Simulation summary

HfTl2O3 (P2_1/m), gallium interstitial
functional: a hydrogen-like model (on r2SCAN+rVV10's band mass)
remark: a hydrogen-like estimate
EC − ED (HSE06): 0.01 eV

In3Ca7O2 (Cmmm)
functional: DFT (r2SCAN)
volume: 23.6 Å³/atom